Calculated properties

Ca-Au-Li compound CaAuLi₃ [I4mm, #107] by SOGGA → volume 21.9 Å³/atom
CoNi4Ru2Si4 [P3m1] by PET-OMat-S (machine-learned potential) → formation energy -0.35 eV/atom
lanthanum lutetium oxide LaLuO₃ [P3m1, #156], ε_[112̄0] = -0.75%, uniaxial by DFT (PBEsol) (remark: without LO-TO splitting) → highest zone-center phonon 516 cm-1
Li2TaO3 [Immm] by BLYP (remark: doubtful: it includes the strain energy of another functional's geometry) → formation energy -2.55 eV/atom
Ca-Pd-Ni compound CaPdNi [Imma, #74] by DFT (PBEsol) → bulk modulus 107 GPa
magnesium cobalt vanadium oxide MgCo₃V₄O₁₂ [Im3̄, #204] by r2SCAN meta-GGA → density 5.124 g/cm³, mean distance to the nearest neighbour 1.962 Å, lattice constant a 7.287 Å, mean distance from the Mg site to its 12 nearest neighbours 2.557 Å
scandium iron oxide Sc₃FeO₆ [R3̄, #148] by DFT-LDA (remark: not the ground state; doubtful: it includes the strain energy of another functional's geometry) → formation energy -3.31 eV/atom
Ta-Ir-Co compound Ta₂Ir₅Co [Amm2, #38] by HSE06 hybrid DFT → density of states within about 0.2 eV of the Fermi level 0.260 states/eV per atom